Calculated properties

| compound | system | method | remark | result |
|---|---|---|---|---|
| Si(100)-(2×1):Cl with one Cl on each dimer atom | etch step H(g) → H (on its neighbour Si), with the surface's Si-Si parted (the first reaction of H• near the Si-Si back bond of (*Si)2(*SiCl)SiCl), 1.18 nm^2 surface supercell | transition-state theory on r2SCAN+rVV10 | this method missed its lab check on barriers; a lower path may exist; another bond may react more easily; semilocal DFT tends to lower or remove radicals' barriers; the saddle may be that of another motion | log10 of the rate in s⁻¹ at which a free site reacts over the barrier with the gas at 1 Torr, 25 °C 5.7; log10 of the rate in s⁻¹ at which a free site reacts over the barrier with the gas at 1 Torr, 250 °C 5.5; log10 of the rate in s⁻¹ at which a free site reacts over the barrier with the gas at 1 Torr, 600 °C 5.5 |
| 4H-SiC (000-1) surface with the remaining sites H-covered | reaction C2H4(g) → C2H4* (addition to dangling bonds; one C atom bonds to each site) at two neighbouring top atoms (bare C and bare C), periodic surface cell, 0.98 nm² | transition-state theory on ωB97M-V//r2SCAN+rVV10 | r2SCAN+rVV10 missed its lab check on barriers; a spin crossing wasn't calculated; its electronic state is in doubt | decadic logarithm of the rate per available site in 1/s, from the gas phase over the barrier, at 1 Torr and 1100 °C 2.7; decadic logarithm of the rate per available site in 1/s, from the gas phase over the barrier, at 1 Torr and 1350 °C 2.8; decadic logarithm of the rate per available site in 1/s, from the gas phase over the barrier, at 1 Torr and 1600 °C 2.8 |